DFT results

Within r2SCAN+rVV10, the reaction C6H5S* + H2 → PhSH + H* at a full inhibitor layer of benzenethiol (bound by PhSH → C6H5S* + ½ H2; 2.0 per nm²) on bare Mo(110) (1.54 nm² cell) (remark: the saddle covers only an earlier part of the step; the saddle may be that of another motion) is found to have a H–S separation at the saddle point for the bond that forms of 3.65 Å, an interatomic H–H distance at the TS for a bond that breaks of 0.76 Å, a smallest of the 3 scissile sulfur–molybdenum bond distances at the transition state of 2.45 Å, a longest of the 3 scissile S–Mo bond lengths in the TS geometry of 2.73 Å, a smallest of the 9 scissile carbon–molybdenum bond distances at the transition state of 2.15 Å and a longest of the 9 scissile C–Mo bond lengths in the TS geometry of 2.65 Å.
The reaction C4H9S* + H* → BuSH at a full inhibitor layer of butanethiol (bound by BuSH + OH* → C4H9S* + H2O; 5.8 per nm²) on (0001) facet of hexagonal La<sub>2</sub>O<sub>3</sub> bearing 10.0 hydroxyl (OH) groups per square nanometer (supercell area of 1.20 nm²) was studied in r2SCAN+rVV10 (remark: the slab has a lower form; the surface has many forms, and lower ones may exist), where its H–S separation at the saddle point for the bond that forms equals 1.46 Å, its d<sub>TS</sub>(O–H) of the bond cleaved in the reaction equals 1.53 Å, its smallest of the 3 scissile sulfur–lanthanum bond distances at the transition state equals 3.29 Å, its longest of the 3 scissile S–La bond lengths in the TS geometry equals 3.78 Å, its lower bound on the saddle-point imaginary frequency equals 391 cm⁻¹ and its ZPE correction to the barrier equals -0.13 eV.
Within r2SCAN+rVV10, the reaction CH3S* + H2O → MeSH + OH* at a full inhibitor layer of methanethiol (bound by MeSH → CH3S* + ½ H2; 6.3 per nm²) on clean Ru(0001) (supercell area of 1.57 nm²) is found to have a H–S separation at the saddle point for the bond that forms of 1.37 Å, a d<sub>TS</sub>(O–H) of the bond cleaved in the reaction of 1.90 Å, a smallest of the 3 scissile sulfur–ruthenium bond distances at the transition state of 2.41 Å, a longest of the 3 scissile S–Ru bond lengths in the TS geometry of 3.42 Å, a lower bound on the saddle-point imaginary frequency of 175 cm⁻¹ and a ZPE contribution to the energy of the transition state measured from the separated reactants of 0.02 eV.